Q: What does PET-OMat-S (machine-learned potential) give for NiZnGe2 (space group P-3m1)?
A: The bulk elastic modulus is 87 GPa.